Simulation summary

When interstitial H in Lu2WO6 [P2/c] is calculated with r2SCAN with HSE06 band edges, the free-to-bound emission linewidth at room temperature (hole capture in charge state 0) is 0.65 eV.